| formula | space group | system | theory | WF [eV] |
|---|---|---|---|---|
| Hf8Al | I4/mmm | (001) surface, 8.5 Å film | MS-PBEl | 3.79 |
| Al4CoRh2Ir(11-20) slab | R-3m, rhombohedral | 6.2 Å thick film | PBEsol | 4.98 |
| TaMoVO6(100) slab | P-421m, tetragonal | 9.5 Å thick film | r2SCAN | 4.96 |
| PtY2Si(010) slab | Amm2, orthorhombic | 9.9 Å thick film | TASK | 3.37 |
| Fe2MnGe(110) slab | F-43m, cubic | 4.0 Å thick film | r2SCAN | 4.29 |
| Al5NiSc3(10-10) slab | P-62m, hexagonal | 17.3 Å thick film | r2SCAN | 3.84 |
| Pd2Pt3Fe4(100) slab | C2/m, monoclinic | 8.0 Å thick film | vdW-DF-cx | 4.77 |
| SnCu2P2(10-11) slab | P-3m1, trigonal | 5.9 Å thick film | r2SCAN | 4.74 |
| SnAu2Mg4(0001) slab | R-3m, rhombohedral | 7.7 Å thick film | MS-PBEl | 3.22 |
| ε-Ti2N(110) slab | - | 3.5 Å thick film | PBEsol | 3.77 |
| MoWVGe6(100) slab | Fmm2, orthorhombic | 7.0 Å thick film | r2SCAN | 4.21 |
| ZnAgMgSr(11-20) slab | R3m, rhombohedral | 9.3 Å thick film | BEEF-vdW | 3.47 |
| Pt2SnBi | - | (001) film, about 15 Å thick ({10-10} on the underlying hexagonal axes), with Sb for the outermost Bi | PBEsol | 4.78 |
| monoclinic V6C5 | C2/m | (110) surface, 8.4 Å film | vdW-DF2 | 3.99 |
| Ta4NbC5 | I4/m | (001) surface, 6.7 Å film | HSE12s | 3.52 |
| NbRhAl2 | - | (110) film, about 8 Å thick (on the ordered crystal's own axes), with Co for the outermost Al | PBEsol | 4.50 |
| Sn2PdMg2(101) slab | I41/amd, tetragonal | 9.1 Å thick film | sX-LDA | 3.96 |
| GaCuV2(010) slab | P21/m, monoclinic | 4.7 Å thick film | HISS | 3.91 |
| Hf2CrB6 | P6/mmm | (10-10) surface, 9.2 Å film | PBEsol | 4.47 |
| MoTi3C4(11-20) slab | R-3m, rhombohedral | 4.6 Å thick film | r2SCAN+rVV10 | 4.19 |
| LaTaGe | P4/nmm | (100) surface, 4.0 Å film | r2SCAN | 3.08 |
| Pt2Ti | - | (010)-oriented film, approximately 8 Å thick, with Ni on the outermost Pt sites | PBEsol | 4.14 |
| Bi2NiZr4(101) slab | I4/mcm, tetragonal | 9.2 Å thick film | PBEsol | 3.58 |
| Pt | - | (111) film, about 9 Å thick | r2SCAN | 5.78 |